Computed values

amorphous Si₃N₄ film surface with NH₂ and NH site densities of 4.3 and 4.3 nm⁻², respectively, reaction N-H* + MoCl5 → N-MoCl4* + HCl, 1.16 nm² supercell, gas pressure 10 Pa / transition-state theory on r²SCAN+rVV10 (remark: this method missed its lab check on sticking probabilities; includes a surface proton's move; its edge-sharing tetrahedra may be unusually reactive; one patch of a glass that a learned potential made; the slab has a lower form) / Arrhenius activation energy of the reaction from the adsorbed state (250 °C): 1.45 eV / log10 of the prefactor of the reaction from the adsorbed state in s⁻¹ (250 °C): 12.4 / log10 of the rate constant of the reaction from the adsorbed state in s⁻¹ (250 °C): -1.5